1. Al in Fm-3m, in shear on (001) along [100], other stresses relaxed: r²SCAN bond length d of the most stretched Al–Al pair at a shear strain of 0% 2.820 Å, bond length d of the most stretched Al–Al pair at a shear strain of 1.4% 2.841 Å, bond length d of the most stretched Al–Al pair at a shear strain of 3.5% 2.873 Å, bond length d of the most stretched Al–Al pair at a shear strain of 7% 2.932 Å, bond length d of the most stretched Al–Al pair at a shear strain of 10.5% 2.999 Å, bond length d of the most stretched Al–Al pair at a shear strain of 14% 3.074 Å